First-principles data

Formula	Space group	Case	Theory	Remark	Surface energy [J/m²]
Pt2Si	P-62m	(10-10) surface, 16.9 Å film	r²SCAN+rVV10	doubtful: it includes the strain energy of another functional's geometry	1.9